HSE run on TaRuRhGe (tantalum ruthenium rhodium germanide) in I-4m2, (100) facet, 6.0 Å thick film finished: D(E) averaged from about 0.2 eV below to about 0.2 eV above E_F = 0.557 states/eV per atom
GGA-PBEsol run on NiV2O6 (nickel vanadium oxide) in Amm2, (010) facet, 10.7 Å thick film finished: electron affinity = 6.97 eV
r²SCAN+rVV10 run on MoPt3 intermetallic in P63/mmc finished: D(E) averaged from about 0.4 eV below to about 0.4 eV above E_F = 0.725 states/eV per atom
HSE run on SrSnS2 (strontium tin sulfide) in P21/m, (010) facet, 6.2 Å thick film (remark: doubtful: it includes the strain energy of another functional's geometry) finished: specific surface energy = 0.62 J/m²
HSE run on Pt2Fe2NiSi2 (platinum iron nickel silicide) in Cm finished: volume per atom = 13.2 Å3/atom
HSE run on HfZrCoSi2 (hafnium zirconium cobalt silicide) in C2/m, neutral C at an interstitial site, 30-atom supercell, elemental reference states (remark: doubtful: it includes the strain energy of another functional's geometry) finished: formation energy E_f = 0.84 eV
r²SCAN run on SnGe2Se2Te in Cmc21 finished: hole eff. mass (directional harmonic avg.) = 0.131 m₀
HSE run on PtAuGa2 intermetallic in P-3m1, neutral missing Ga atom, 36-atom supercell, elemental reference states (remark: doubtful: it includes the strain energy of another functional's geometry) finished: formation energy E_f = 1.48 eV